Calculated properties

formula	symmetry	functional	remark	DOS within ~0.2 eV of E_F [states/eV per atom]	spin polarisation near the Fermi level [%]	maximum site-projected spin moment [μB]
Pd5PtV2	I4/mmm	HSE03	not the ground state	0.504	24.22	1.844